Calculated properties

P21/c monoclinic phase of ZrO2 with Ho dopants at 6.25% of cation sites and charge-neutralizing O vacancies at 1.56% of sites, stress-free, one quasi-random Zr30Ho2O63 cell by r2SCAN+rVV10 → average dynamical charge of Ho, Born (transverse) 3.91 e, average dynamical charge of Zr, Born (transverse) 5.27 e, average dynamical charge of O, Born (transverse) -2.63 e